Calculated properties

Q: What does HSEsol give for an arsenic-for-selenium substitution in Zn2Mg2S3Se [P3m1] (sublattice concentration 1/4) (remark: doubtful: the k-mesh, or the interpolation on it, may be too coarse)?
A: The M_tot per cell is 0.000 μB and the largest single-site spin moment (m_max) is 0.000 μB.

Task: estimate the LDA+U result for a niobium-for-titanium substitution in hafnium titanium oxide (HfTiO4) [P2_12_12] (sublattice concentration 1/4).
Answer: M_tot per cell 1 μB and largest single-site spin moment (m_max) 0.457 μB

Q: What does DFT-PBEsol give for Bi substituting for Sr in tetragonal SrHfO3 [I4/mcm] (1 in 8)?
A: The M_tot per cell is 1 μB and the largest single-site spin moment (m_max) is 0.512 μB.

Q: What does r2SCAN+D3(BJ) give for Si substituting for Ga (next to 3 As and 1 P) in GaAlPAs [P3m1] (1 in 8) (remark: doubtful)?
A: The M_tot per cell is 0.001 μB and the largest single-site spin moment (m_max) is 0.000 μB.